Within HISS, trigonal In₄NAs₃ (space group P3m1) (at 3 GPa) is found to have a DOS within ~0.2 eV of EF of 0.030 states/eV per atom.
tetragonal Cu₂Ta₃ (space group I4/mmm) was studied in GGA-PBEsol, where its DOS within ~0.2 eV of EF equals 0.568 states/eV per atom, its GH equals 72.26 GPa, its aggregate Young's modulus Y (VRH) equals 193.2 GPa, its elastic stiffness c11 equals 256.8 GPa, its elastic stiffness c12 equals 183.0 GPa and its elastic stiffness c13 equals 149.1 GPa.
Within r²SCAN, tetragonal GaMnSi (space group I4/mmm) (-1% biaxial strain in the (001) plane) is found to have a DOS within ~0.2 eV of EF of 0.507 states/eV per atom, an energy relative to the unstrained structure of 2.768 meV atom⁻¹ and a mean in-plane normal stress in the tension-positive convention of -3.283 GPa.
rhombohedral InB₃P₄ (space group R3m) (at 10 GPa) was studied in GGA-PBEsol, where its DOS within ~0.2 eV of EF equals 0.162 states/eV per atom.
Within rev-vdW-DF2, cubic InPt₄Sr (space group F4̄3m) is found to have a DOS within ~0.2 eV of EF of 0.342 states/eV per atom.
tetragonal AgAlTi₂ (space group P4/mmm) was studied in DFT-LDA, where its DOS within ~0.2 eV of EF equals 1.242 states/eV per atom and its avg. Fermi velocity vF equals 2.861 10⁵ m/s.
Within SOGGA, monoclinic Sn₅GeSi₃C (space group Cm) (-3% biaxial strain in the (001) plane) is found to have a DOS within ~0.2 eV of EF of 0.077 states/eV per atom, an energy relative to the unstrained structure of 16.37 meV atom⁻¹ and a mean in-plane normal stress in the tension-positive convention of -3.615 GPa.
Within HSE, trigonal Zn₂TaTi₃ (space group P3̄m1) (on the lattice of Ti3TaSn2) is found to have a DOS within ~0.2 eV of EF of 1.005 states/eV per atom.
Within r²SCAN, orthorhombic ordered Hf₀.₇₅Ti₀.₂₅N (space group Cmmm) is found to have a DOS within ~0.2 eV of EF of 0.367 states/eV per atom.
Within HSE03, hexagonal Rh₃Au (space group P6̄m2) (on the lattice of IrRh3) is found to have a DOS within ~0.2 eV of EF of 1.283 states/eV per atom and an avg. Fermi velocity vF of 3.689 10⁵ m/s.
orthorhombic W₃Nb (space group Immm) (at 8 GPa) was studied in mBEEF, where its DOS within ~0.2 eV of EF equals 0.371 states/eV per atom and its avg. Fermi velocity vF equals 8.382 10⁵ m/s.
tetragonal Al₃AgY₄ (space group I4/mmm) was studied in HSE, where its DOS within ~0.2 eV of EF equals 0.407 states/eV per atom, its GH equals 34.73 GPa, its aggregate Young's modulus Y (VRH) equals 88.86 GPa, its elastic stiffness c11 equals 127.8 GPa, its elastic stiffness c12 equals 12.35 GPa and its elastic stiffness c13 equals 60.59 GPa.
Within r²SCAN, rhombohedral NiPtLaSi (space group R3m) (on the lattice of LaPtNiAl) is found to have a DOS within ~0.2 eV of EF of 0.450 states/eV per atom, an avg. Fermi velocity vF of 6.022 10⁵ m/s, a Drude plasma energy ħω_p averaged over directions of 4.942 eV, an ab-plane unscreened plasma frequency of 5.629 eV, an intraband plasma energy for polarisation parallel to the c axis of 3.146 eV and a ⟨ρλ⟩ (orientational average) of 13.27 10⁻¹⁶ Ω m².
Within HSE, orthorhombic InAl₂Co₄Mn (space group Pmmm) is found to have a DOS within ~0.2 eV of EF of 0.363 states/eV per atom, a spin polarization ratio near the Fermi energy of -27.22 % and a maximum site-projected spin moment of 3.839 μ_B.
Within OFR2, cubic ZnZr (space group Pm3̄m) is found to have a DOS within ~0.2 eV of EF of 0.265 states/eV per atom and a ⟨ρλ⟩ (orientational average) of 63.52 10⁻¹⁶ Ω m².
cubic RhRuZrAg (space group F4̄3m) (on the lattice of MgZrRuRh) was studied in GGA-PBEsol, where its DOS within ~0.2 eV of EF equals 1.103 states/eV per atom, its avg. Fermi velocity vF equals 2.532 10⁵ m/s, its Drude plasma energy ħω_p averaged over directions equals 4.101 eV and its ⟨ρλ⟩ (orientational average) equals 10.00 10⁻¹⁶ Ω m².
tetragonal Au₅AgPt₂ (space group I4/mmm) (-3% uniaxial strain along [110]) was studied in r²SCAN, where its DOS within ~0.2 eV of EF equals 0.370 states/eV per atom, its energy relative to the unstrained structure equals 1.989 meV atom⁻¹ and its applied uniaxial stress (σ > 0 for tension) equals -1.246 GPa.
hexagonal Cu₄V₃ (space group P6/mmm) was studied in r²SCAN, where its DOS within ~0.2 eV of EF equals 0.647 states/eV per atom.
Within DFT-LDA, rhombohedral GePb₈C (space group R3m) is found to have a DOS within ~0.2 eV of EF of 0.363 states/eV per atom.
Within HSE, Mg2TeF2 (space group I4/mmm) is found to have a DOS within ~0.2 eV of EF of 0.086 states/eV per atom.
Within SOGGA, tetragonal ZnPdZr₄ (space group P4/mmm) is found to have a DOS within ~0.2 eV of EF of 0.673 states/eV per atom.
hexagonal In₃V₄ (space group P6/mmm) was studied in AM05+SOC (remark: not the ground state; doubtful), where its DOS within ~0.2 eV of EF equals 1.123 states/eV per atom.
rhombohedral Y₃As₂ (space group R3̄m) was studied in HSE12s, where its DOS within ~0.2 eV of EF equals 0.690 states/eV per atom.
orthorhombic NiP (space group Cmcm) (on the lattice of MoP) was studied in GGA-PBEsol, where its DOS within ~0.2 eV of EF equals 0.563 states/eV per atom and its avg. Fermi velocity vF equals 4.707 10⁵ m/s.
BaPt2Ga2 (space group I4/mmm) (on the lattice of BaAu2Ga2) was studied in vdW-DF2, where its DOS within ~0.2 eV of EF equals 0.534 states/eV per atom.
Within PBEsol+SOC, trigonal CuNiIr (space group P3m1) (on the lattice of CoNiCu) is found to have a DOS within ~0.2 eV of EF of 1.050 states/eV per atom, a maximum site-projected spin moment of 0.378 μ_B and a max. abs. orbital moment on a single atom of 0.034 μ_B.
Y₂C electride (space group R3̄m) was studied in HSEsol, where its DOS within ~0.2 eV of EF equals 0.497 states/eV per atom and its avg. Fermi velocity vF equals 3.905 10⁵ m/s.
tetragonal HgCs₂F₅ (space group P4/mmm) was studied in GGA-PBEsol, where its DOS within ~0.2 eV of EF equals 0.779 states/eV per atom, its GH equals 5.59 GPa, its aggregate Young's modulus Y (VRH) equals 15.08 GPa, its elastic stiffness c11 equals 24.77 GPa, its elastic stiffness c12 equals 5.07 GPa and its elastic stiffness c13 equals 14.97 GPa.
Within v2-sregTM, tetragonal BiCuOTe (space group P4/nmm) (+1.5% uniaxial strain along [100]) is found to have a DOS within ~0.2 eV of EF of 0.079 states/eV per atom.
Within DFT-LDA, SrMgZnAl (space group F-43m) (at 1.5 GPa) is found to have a DOS within ~0.2 eV of EF of 0.327 states/eV per atom and an avg. Fermi velocity vF of 8.613 10⁵ m/s.
orthorhombic MoVN (space group Imma) was studied in HSE, where its DOS within ~0.2 eV of EF equals 0.293 states/eV per atom.
rhombohedral Sn₂Pd₃Ag₂ (space group R3m) was studied in OFR2, where its DOS within ~0.2 eV of EF equals 0.310 states/eV per atom.